{"compound": "OH-terminated amorphous SiO₂ (4.1 OH nm⁻²)", "system": "band of the O-H stretch of hydrogen-bonded OH bonded to Mo and Si (one mode per cell) at the reacting site before the step O-H* + O-MoOCl3* → (O)2MoOCl2* + HCl (earlier: MoOCl4 binds at O-H and loses Cl as HCl), in-plane cell area of 1.5 nm²", "method": "r2SCAN+rVV10", "remark": "not checked against measurements; one small patch, and a learned potential made the glass", "infrared intensity (per cell, field normal to the surface) [km/mol]": 110}